DFT results

crystal & space group & system & method & remark & result \\
\hline
Pt3S2Se6Zr & #156 & neutral interstitial Li atom, 36-atom cell, chemical potentials of the pure elements & PET-MAD-S 1.6 (machine-learned potential) & doubtful: it includes the strain energy of another functional's geometry & defect formation enthalpy ΔHf -1.70 eV \\
C2Mo3N3Ta2 & #156 & Mo-site Nb (site 1 of 3), 1 out of 12 & HSE06 hybrid DFT & - & energy of substitution -1.36 eV \\
CaCsIO6Sr & #146 & - & r2SCAN meta-GGA & doubtful: two programs disagree under PBEsol & nearest-neighbor distance averaged over all atoms 2.076 angstrom \\
ScSiTi & #129 & Ti-site Ta, 1 out of 8 & r2SCAN meta-GGA & - & energy of substitution 0.14 eV \\
NbSi6W2 & #139 & - & DFT (PBEsol) & - & cell volume per atom 13.7 Å3/atom \\
Pt2Se8SnV & #12 & 2D sheet, layer number N = 1 & HSE06 hybrid DFT & doubtful & electron affinity (EA) 5.50 eV \\
SSb4SeTe4 & #8 & 2D sheet, layer number N = 1 & rev-vdW-DF2 & - & calculated band gap Eg 0.86 eV \\
Y4SiAs2Se & I-4m2 & (100) surface, 8.6 Å film & DFT (PBEsol) & - & workfunction 3.82 eV \\
P3Tc (010) & #62 & 7.7 Å thick film & r2SCAN meta-GGA & - & workfunction 4.69 eV \\
AuC2Cs (110) & #123 & 10.0 Å thick film & r2SCAN+rVV10+SOC & - & calculated band gap Eg 1.61 eV \\
IrRhSr6 & #38 & neutral missing Sr atom (site 3 of 4), 24 atoms per supercell & r2SCAN+D3(BJ)-ATM+SOC & - & N(E) within ~0.4 eV of EF 0.582 states/eV per atom \\
CuSn2 (111) & #225 & 14.8 Å thick film & DFT-LDA & doubtful & N(E) within ~0.2 eV of EF 0.487 states/eV per atom \\
C6Hf2Ta3V & #12 & - & r2SCAN+rVV10+SOC & - & N(E) within ~0.4 eV of EF 0.308 states/eV per atom \\
Al3AsGa3Sb5 & #156 & - & vdW-DF-cx & - & calculated widest band gap in the vicinity of the Fermi level 0.344 eV; calculated occupied-unoccupied gap 0.344 eV \\
PrTe2Tl & #166 & - & DFT (PBEsol) & - & N(E) within ~0.2 eV of EF 1.727 states/eV per atom; mean Fermi speed 0.461 10⁵ m/s; spin polarization around the Fermi energy 99.17 %; largest local spin magnetic moment μ_spin 2.080 μB \\
Cd4HgSeTe4 (010) & #8 & 4.5 Å thick film & HSE06 hybrid DFT & - & calculated band gap Eg 2.56 eV \\